* ZnPdPt2O6 (Cmmm), holes: r²SCAN + SOC (remark: The undoped crystal's own electrons and holes change the coefficient by 10 μV/K or more up to 10¹⁹ per cm³ at 900 K, and the second set's often at heavier doping and lower temperature too. Those values hang on the gap, and on giving electrons and holes the same relaxation time. r2SCAN usually makes a gap too narrow. HSE06 gives these bands a gap of 2.18 eV) thermopower at 600 K for a doping level of 1e+18 cm⁻³ 727 μV K⁻¹, thermopower at 600 K for a doping level of 1e+19 cm⁻³ 530 μV K⁻¹, thermopower at 600 K for a doping level of 1e+20 cm⁻³ 332 μV K⁻¹, thermopower at 600 K for a doping level of 1e+21 cm⁻³ 132 μV K⁻¹
* HgBeS2 (I-42d), electron transport: HSE06 + SOC thermopower at 600 K for a doping level of 1e+18 cm⁻³ -411 μV K⁻¹, thermopower at 600 K for a doping level of 1e+19 cm⁻³ -221 μV K⁻¹, thermopower at 600 K for a doping level of 1e+20 cm⁻³ -77 μV K⁻¹
* Ag2SnSe2S (Cmc2_1), electron transport: HSE06 + SOC thermopower at 600 K for a doping level of 1e+18 cm⁻³ -318 μV K⁻¹, thermopower at 600 K for a doping level of 1e+19 cm⁻³ -144 μV K⁻¹, thermopower at 600 K for a doping level of 1e+20 cm⁻³ -47 μV K⁻¹
* Ga2Se5 (I4/m), holes: r²SCAN + SOC thermopower at 600 K for a doping level of 1e+18 cm⁻³ 736 μV K⁻¹, thermopower at 600 K for a doping level of 1e+19 cm⁻³ 538 μV K⁻¹, thermopower at 600 K for a doping level of 1e+20 cm⁻³ 340 μV K⁻¹, thermopower at 600 K for a doping level of 1e+21 cm⁻³ 145 μV K⁻¹
* Ca7H12Cl2 (P-6), holes: HSE06 + SOC thermopower at 600 K for a doping level of 1e+18 cm⁻³ 798 μV K⁻¹, thermopower at 600 K for a doping level of 1e+19 cm⁻³ 599 μV K⁻¹, thermopower at 600 K for a doping level of 1e+20 cm⁻³ 401 μV K⁻¹, thermopower at 600 K for a doping level of 1e+21 cm⁻³ 201 μV K⁻¹
* Ga2TiO5 (P2_1), holes: r²SCAN + SOC thermopower at 600 K for a doping level of 1e+18 cm⁻³ 726 μV K⁻¹, thermopower at 600 K for a doping level of 1e+19 cm⁻³ 528 μV K⁻¹, thermopower at 600 K for a doping level of 1e+20 cm⁻³ 333 μV K⁻¹, thermopower at 600 K for a doping level of 1e+21 cm⁻³ 162 μV K⁻¹
* Ba3Sc2O5Se (P4/mmm), electron transport: HSE06 + SOC thermopower at 600 K for a doping level of 1e+18 cm⁻³ -541 μV K⁻¹, thermopower at 600 K for a doping level of 1e+19 cm⁻³ -346 μV K⁻¹, thermopower at 600 K for a doping level of 1e+20 cm⁻³ -172 μV K⁻¹, thermopower at 600 K for a doping level of 1e+21 cm⁻³ -61 μV K⁻¹
* Ba2BiInS5 (Cmc2_1), electron transport: r²SCAN + SOC thermopower at 600 K for a doping level of 1e+18 cm⁻³ -640 μV K⁻¹, thermopower at 600 K for a doping level of 1e+19 cm⁻³ -441 μV K⁻¹, thermopower at 600 K for a doping level of 1e+20 cm⁻³ -244 μV K⁻¹, thermopower at 600 K for a doping level of 1e+21 cm⁻³ -62 μV K⁻¹
* K4BeP2 (R-3m), holes: r²SCAN + SOC thermopower at 600 K for a doping level of 1e+18 cm⁻³ 814 μV K⁻¹, thermopower at 600 K for a doping level of 1e+19 cm⁻³ 615 μV K⁻¹, thermopower at 600 K for a doping level of 1e+20 cm⁻³ 417 μV K⁻¹, thermopower at 600 K for a doping level of 1e+21 cm⁻³ 216 μV K⁻¹
* BaCa2V2O8 (R-3), electron transport: r²SCAN + SOC (remark: The electrons are so heavy that they may hop rather than move in bands, which the calculation assumes) thermopower at 600 K for a doping level of 1e+18 cm⁻³ -831 μV K⁻¹, thermopower at 600 K for a doping level of 1e+19 cm⁻³ -632 μV K⁻¹, thermopower at 600 K for a doping level of 1e+20 cm⁻³ -434 μV K⁻¹, thermopower at 600 K for a doping level of 1e+21 cm⁻³ -235 μV K⁻¹
* Ga4As3P (P-43m), holes: HSE06 + SOC thermopower at 600 K for a doping level of 1e+18 cm⁻³ 554 μV K⁻¹, thermopower at 600 K for a doping level of 1e+19 cm⁻³ 358 μV K⁻¹, thermopower at 600 K for a doping level of 1e+20 cm⁻³ 184 μV K⁻¹, thermopower at 600 K for a doping level of 1e+21 cm⁻³ 74 μV K⁻¹
* jeremejevite Al6(BO3)5F3, holes: HSE06 + SOC (remark: The holes are so heavy that they may hop rather than move in bands, which the calculation assumes) thermopower at 600 K for a doping level of 1e+18 cm⁻³ 819 μV K⁻¹, thermopower at 600 K for a doping level of 1e+19 cm⁻³ 620 μV K⁻¹, thermopower at 600 K for a doping level of 1e+20 cm⁻³ 422 μV K⁻¹, thermopower at 600 K for a doping level of 1e+21 cm⁻³ 227 μV K⁻¹
* Pt5GaP (P4/mmm), holes: r²SCAN + SOC (remark: The undoped crystal's own electrons and holes change the coefficient by 10 μV/K or more up to 10²⁰ per cm³ at 300 K, up to 10²¹ at 600 K and up to 10²¹ at 900 K, and the second set's often at heavier doping and lower temperature too. Those values, of which some even have their sign reversed, hang on the overlap, and on giving electrons and holes the same relaxation time. r2SCAN can close a real gap. HSE06 gives these bands no gap) thermopower at 600 K for a doping level of 1e+18 cm⁻³ 0 μV K⁻¹, thermopower at 600 K for a doping level of 1e+19 cm⁻³ 0 μV K⁻¹, thermopower at 600 K for a doping level of 1e+20 cm⁻³ 1 μV K⁻¹, thermopower at 600 K for a doping level of 1e+21 cm⁻³ 7 μV K⁻¹
* Si2(CN2)N2 (Aea2), electron transport: r²SCAN + SOC thermopower at 600 K for a doping level of 1e+18 cm⁻³ -673 μV K⁻¹, thermopower at 600 K for a doping level of 1e+19 cm⁻³ -475 μV K⁻¹, thermopower at 600 K for a doping level of 1e+20 cm⁻³ -281 μV K⁻¹, thermopower at 600 K for a doping level of 1e+21 cm⁻³ -122 μV K⁻¹
* SrBiGaO5 (C2/c), electron transport: r²SCAN + SOC thermopower at 600 K for a doping level of 1e+18 cm⁻³ -462 μV K⁻¹, thermopower at 600 K for a doping level of 1e+19 cm⁻³ -268 μV K⁻¹, thermopower at 600 K for a doping level of 1e+20 cm⁻³ -105 μV K⁻¹
* Sr2Bi2O7 (Imma), holes: r²SCAN + SOC (remark: The undoped crystal's own electrons and holes change the coefficient by 10 μV/K or more up to 10¹⁸ per cm³ at 600 K and up to 10¹⁹ at 900 K, and the second set's often at heavier doping and lower temperature too. Those values, of which some even have their sign reversed, hang on the gap, and on giving electrons and holes the same relaxation time. r2SCAN usually makes a gap too narrow. HSE06 gives these bands a gap of 1.71 eV) thermopower at 600 K for a doping level of 1e+18 cm⁻³ 734 μV K⁻¹, thermopower at 600 K for a doping level of 1e+19 cm⁻³ 560 μV K⁻¹, thermopower at 600 K for a doping level of 1e+20 cm⁻³ 362 μV K⁻¹, thermopower at 600 K for a doping level of 1e+21 cm⁻³ 168 μV K⁻¹